Computed values

- NiPdSi (space group P6̄2m), (101̄0) surface, no spin: r²SCAN work function 4.74 eV
- InMgRh (space group P4₂/mmc), (1 0 0) surface: r²SCAN work function 3.75 eV
- C₄S₂Ta₅ (space group R3̄m), (0001) surface: r2SCAN+D4 work function 5.97 eV
- PtSe₆V₂ (space group C2/m), (2 0 1̄) surface: r2SCAN+rVV10 work function 5.19 eV
- Ca₂Hg₉Zn₈ (space group R3̄m), (0001) surface: r²SCAN work function 4.12 eV
- W2B (space group I4/mcm), (101) surface: r²SCAN work function 4.37 eV
- BiIrTe₆ (space group R3̄), (101̄1) surface: r²SCAN work function 4.32 eV
- AuO₄Pd₃ (space group Cmmm), (2 0 1) surface: r²SCAN work function 5.89 eV